DFT results

crystal & space group & method & refractive-index anisotropy Δn at 589 nm (when below the direct energy gap) & refractive index n at 589 nm (below the direct band gap) \\
\hline
Ge2ON2 & Cmc21 & r²SCAN with independent particles and HSE06's gap, at 589 nm & 0.096 & 1.93 \\